First-principles data

Crystal & Space group & Theory & Result \\
\hline
Ba$_2$BN$_2$H & Pnma & r²SCAN + spin-orbit coupling & valence-band spin splitting Δ$_v$ 0.00 meV; α (VB spin splitting) 0.00 eV Å; CB spin splitting 0.00 meV; linear spin-splitting coefficient of the conduction band 0.00 eV Å \\
Zr3Ni5 & Cmcm & r2SCAN & real part of the dielectric constant at a wavelength of 633 nm -2.7; imaginary dielectric function ε$_2$(633 nm) 27 \\
Cu$_2$PdSi & Cmcm & r2SCAN & absolute value of the nuclear quadrupole coupling constant of palladium 58.3 MHz; highest-frequency Pd NQR line 15.8 MHz; electric field gradient V$_{zz}$ at Si 3.27 ×10²¹ V/m²; EFG asymmetry parameter η at the Si site 0.46 \\
YCo$_4$Sb$_2$ & P4$_2$/mnm & r2SCAN & theoretical band gap E$_g$ 0.00 eV \\
CaInGe & C2/m & r2SCAN & density of states at the Fermi energy 0.23 per eV per atom \\
BaSr6Ir & C2/c & r2SCAN & mean atomic volume 51.4 Å^3/atom \\
SrPd$_3$As$_2$ & C2/m & r2SCAN & mean atomic volume 18.8 Å^3/atom \\
MgZn2-type ZrRu$_2$ & - & r2SCAN & closest Ru–Ru contact distance 2.49 angstrom; shortest Zr–Ru distance 3.01 angstrom \\